{"formula": "VNbO4", "sg": "P21/c", "case": "no spin", "xc": "PBEsol", "calculated band gap [eV]": 0.00}